According to r2SCAN, Zn at the Σ9 (114)[1-10] symmetric tilt grain boundary in fcc Cu (substituting for Cu 1.0 Å from the boundary plane, one solute atom per 1.08 nm²) (remark: this method missed its lab check) has a segregation energy from a substitutional site in bulk Cu (negative if bound) of -0.01 eV.